Computed values

PBE+D3(BJ) run on fluorite-type AuIn2, (001) plane strained biaxially by +1.6%, remaining dimensions unchanged finished: average DOS within approximately ±0.2 eV of the Fermi level = 0.350 states/eV per atom, average v_F = 11.41 10⁵ m/s
DFT-PBE run on ScAlGaN3 [P3m1] finished: average volume per atom = 9.9 A^3/atom
DFT-r2SCAN run on rock-salt HfC [Fm-3m], +3% shear strain between [001] and [110] (remark: without LO-TO splitting) finished: maximum zone-center phonon frequency (no LO-TO splitting) = 429 cm-1
SCAN run on YScIn2N4 [P4mm] finished: calculated minimum direct energy gap = 1.089 eV